First-principles data

Compound	Case	Theory	Remark	Work function of the bare surface [eV]
pristine Al(111)	ordered monolayer of the alcohol C10H5F17O (R-OH → RO* + ½ H2, R = 1H,1H,2H,2H-perfluorodecyl), 3.63 molecules per nm², 1 per cell	optB88-vdW on rev-vdW-DF2 geometries	not checked against measurements; noisy by about 0.05 eV	4.23
bare NiAl(110)	ordered monolayer of the sulfonic acid C12H26O3S (R-SO3H → RSO3* + ½ H2, R = dodecyl), 4.33 molecules per nm², 1 per cell	optB88-vdW on rev-vdW-DF2 geometries	not checked against measurements; noisy by about 0.05 eV	4.92
bare WC(0001), ending in W	ordered monolayer of the carboxylic acid C5H10O2 (R-COOH → RCOO* + ½ H2, R = butyl), 5.47 molecules per nm², 2 per cell	optB88-vdW on rev-vdW-DF2 geometries	not checked against measurements; noisy by about 0.05 eV	5.08
bare Ta(110)	ordered monolayer of the carboxylic acid C8H8O2 (R-COOH → RCOO* + ½ H2, R = benzyl), 5.21 molecules per nm², 2 per cell	optB88-vdW on rev-vdW-DF2 geometries	not checked against measurements; noisy by about 0.05 eV	4.99
pristine Cu(110)	ordered monolayer of the thiol C12H26S (R-SH → RS* + ½ H2, R = dodecyl), 5.58 molecules per nm², 1 per cell	rev-vdW-DF2	not checked against measurements	4.72
bare RuO2(110)	ordered monolayer of the amine C4H11N (R-NH2 → RNH2*, R = butyl), 3.4 molecules per nm², 2 per cell	rev-vdW-DF2	not checked against measurements; r2SCAN+rVV10's magnetism here may be an artefact	5.68
pristine Ir(111)	ordered monolayer of the thiol C12H10S (R-SH → RS* + ½ H2, R = biphenyl-4-yl), 5.24 molecules per nm², 2 per cell	rev-vdW-DF2	not checked against measurements	5.78
bare CoSi2(111), ending in a Si-Co-Si trilayer	ordered monolayer of the carboxylic acid C13H26O2 (R-COOH → RCOO* + ½ H2, R = dodecyl), 4.1 molecules per nm², 2 per cell	optB88-vdW on rev-vdW-DF2 geometries	not checked against measurements; noisy by about 0.05 eV	5.32
bare tetragonal W2N(001), of the β-Mo2N type	ordered monolayer of the thiol C12H26S (R-SH → RS* + ½ H2, R = dodecyl), 5.46 molecules per nm², 1 per cell	r2SCAN+rVV10 on rev-vdW-DF2 geometries	not checked against measurements	3.92
bare θ-TaN(0001), ending in Ta	ordered monolayer of the carboxylic acid C13H26O2 (R-COOH → RCOO* + ½ H2, R = dodecyl), 3.84 molecules per nm², 2 per cell	r2SCAN+rVV10 on rev-vdW-DF2 geometries	not checked against measurements	5.24
pristine Ag(111)	ordered monolayer of the phosphonic acid C11H25O4P (R-PO(OH)2 → RPO3H* + ½ H2, R = 11-hydroxyundecyl), 4.63 molecules per nm², 1 per cell	optB88-vdW on rev-vdW-DF2 geometries	not checked against measurements; noisy by about 0.05 eV	4.80
pristine Au(111)	ordered monolayer of the sulfonic acid C6H6O3S (R-SO3H → RSO3* + ½ H2, R = phenyl), 4.58 molecules per nm², 2 per cell	optB88-vdW on rev-vdW-DF2 geometries	not checked against measurements; noisy by about 0.05 eV; without the herringbone reconstruction	5.50